Simulation summary

compound, symmetry, case, theory, remark, result
one sulfur atom introduced into the amorphous Ti35Si22N43 structure, -, "in one cell, at the most stable site, with nearby atoms Ti 2.42, Ti 2.45, Ti 2.49, Ti 2.59 Å away, without zero-point energy", r²SCAN, "not checked against measurements; a site's energy may be too low, if the glass itself settled; a most stable site has a host atom moved to another place, and a lower one may have been missed; a learned potential made the glass", energy of solution per solute atom at the most favorable site with respect to gas-phase triplet S2 -1.42 eV
titanium(IV) carbide, Fm-3m, "rhodium diffusion by exchange with a vacancy, on C's site, paired with a vacancy of C", RPBE on r2SCAN geometries, not checked against measurements; activation energies built on it missed their lab check, "3D migration barrier 2.35 eV; highest transition-state energy among the impurity hops, referenced to the ground-state impurity–vacancy complex 2.35 eV"